DFT results

r2SCAN gives MgLu<sub>2</sub>Ni<sub>9</sub> (#160) an elastic constant C<sub>13</sub> of 94.14 GPa, an elastic constant C<sub>33</sub> of 280.2 GPa, an elastic constant C<sub>44</sub> of 67.02 GPa, a maximum spin magnetic moment on a single atom of 0.413 Bohr magnetons, a polycrystalline Poisson's ratio ν (Hill average) of 0.302 and a polycrystalline longitudinal elastic wave velocity v<sub>l</sub> of 5.140 km s⁻¹. MACE-MPA-0 (machine-learned potential) gives PbSn<sub>4</sub>STe<sub>4</sub> (#139) a cell volume per atom of 31.7 Å^3/atom.